With r2SCAN meta-GGA, we obtain for Cu2ScAlSe4 (space group Aem2) a volume of 22.9 Å³ per atom. With r2SCAN meta-GGA, we obtain for Ti2Pb3 (space group Fdd2, No. 43) a volume of 23.7 Å³ per atom. Calculations on ordered Cd0.5Hg0.5S (space group Pna21, No. 33) with PET-OMat-S (machine-learned potential) yield a volume of 26.6 Å³ per atom. With DFT (PBEsol), we obtain for FePdP (space group P4/nmm, No. 129) a volume of 12.4 Å³ per atom. With SevenNet-0 (machine-learned potential), we obtain for HfVSi (space group P4/nmm) a volume of 16.0 Å³ per atom. With MS-PBEl, we obtain for Mg5Zr3 (space group I4/mmm, No. 139) a volume of 22.4 Å³ per atom. Calculations on Rb2LiAsF6 (space group Fm-3m, No. 225) (-2.4% uniaxial deformation along [001]) with HSE06 hybrid DFT yield a volume of 15.0 Å³ per atom. With DFT (PBEsol), we obtain for CrAg3Te4 (space group P-42m, No. 111) a volume of 26.2 Å³ per atom.